Simulation summary

Calculations on the point defect Se_{P} in cubic magnesium phosphide (Mg3P2) (Pn-3m) (Se doping level: 12.5%) with r2SCAN yield a unit cell dimension a of 6.010 Å, an average nearest-neighbor distance at the 6-coordinate dopant site of 2.755 Å and a relative change in volume per atom of 1.348 %. With r2SCAN, we obtain for hexagonal NaIn2(10-11) (P6/mmm) (5.5-Å-thick slab) an average DOS within approximately ±0.2 eV of the Fermi level of 0.723 states/eV per atom. Calculations on hexagonal chromium disilicide with PBE yield a unit cell dimension a of 4.405 Å, a c-axis length of 6.361 Å, a theoretical density of 5.042 g/cm^3, a ⟨dNN⟩ of 2.471 Å and a shortest nearest-neighbor distance of 2.470 Å. When it is measured, a = 4.42, c = 6.35 Å (C40) and the density is 4910 kg/m³ (C40). With PBEsol, we obtain for the (11-20) surface of CuPt-ordered GaInAs2 (R3m) (8.3 Å film) a surface energy γ of 0.56 J m⁻².